{"compound": "B1 MgO", "system": "Pt substituting for Mg, charge +1, spin 1/2, about D4h symmetry, nucleus: Mg with 6 O at 2.07 to 2.18 Å, 4.24 Å from the atom with the most spin, mean of 4 alike", "method": "DD-PBE0 on HSE06 geometries", "C_Q(²⁵Mg) [MHz]": 4.43, "∫(ρ↑ − ρ↓) dV over the atom's Voronoi cell [electrons]": 0.001}